DFT results

- LuHBrI in P-3m1: HSE06+D3(BJ) conduction-band effective mass 0.66 mₑ
- magnesium cadmium zinc telluride (MgCd2Zn3Te6) in Cm, #8, -1.5% (010) biaxial strain: DFT-r2SCAN conduction-band effective mass 0.13 mₑ
- ordered CdHf0.5Zr0.5N2 in P2/m, #10: DFT-r2SCAN (remark: doubtful) conduction-band effective mass 0.80 mₑ
- BaAgCrTe3 in P21/m, spins ferromagnetic: DFT-HSE06 conduction-band effective mass 0.76 mₑ